Calculated properties

Q: What does PBE0-D3(BJ)//ωB97X-D3(BJ) give for the gas-phase dissociative ionization e⁻ + HfH(iPr)3 → HfH(iPr)2 + iPr⁺ + 2 e⁻ (remark: not checked against measurements)?
A: The minimum energy thermochemically required for the reaction at 0 K is 10.45 eV.

Task: estimate the r2SCAN-D4//ωB97X-D3(BJ) result for the gas-phase ion-pair formation e⁻ + SeHF → SeH⁺ + F⁻ + e⁻ (remark: not checked against measurements).
Answer: minimum energy thermochemically required for the reaction at 0 K 9.79 eV